First-principles data

H-terminated Si0.5Ge0.5(001)-(2×1) apart from the reaction site, reaction Ge2H6(g) → GeH3* + GeH3* (dissociative adsorption) at the two atoms of one dimer (bare Si and bare Si), A = 2.46 nm² per surface cell | transition-state theory on r2SCAN+rVV10 (remark: this method missed its lab check on barriers; a lower path may exist; one random arrangement of the alloy) | log10 k (s⁻¹) for barrier crossing from the adsorbed state, 800 °C 9.3 | log10 k (s⁻¹) for barrier crossing from the adsorbed state, 1000 °C 9.8
hydroxylated α-cristobalite SiO2(101) with 4.9 single silanols per nm², reaction O-H* + Si2H6 → O-SiH3* + SiH4 (first ligand exchange), A = 1.63 nm² per surface cell | transition-state theory on HSE06-D3(BJ)//r2SCAN+rVV10 (remark: r2SCAN+rVV10 missed its lab check on barriers; a lower path may exist) | log10 k (s⁻¹) for barrier crossing from the adsorbed state, 300 °C -3.3 | log10 k (s⁻¹) for barrier crossing from the adsorbed state, 400 °C -1.2
Si(100)-(2×1), with one OH and one H on each dimer, and every OH on the same side of the row, reaction O-H* + HfCl4 → O-HfCl3* + HCl (first ligand exchange), 1.18 nm² cell | transition-state theory on ωB97M-V//r2SCAN+rVV10 (remark: r2SCAN+rVV10 missed its lab check on barriers) | log10 k (s⁻¹) for barrier crossing from the adsorbed state, 100 °C 2.4 | log10 k (s⁻¹) for barrier crossing from the adsorbed state, 200 °C 4.6 | log10 k (s⁻¹) for barrier crossing from the adsorbed state, 300 °C 6.0 | log10 k (s⁻¹) for barrier crossing from the adsorbed state, 400 °C 7.1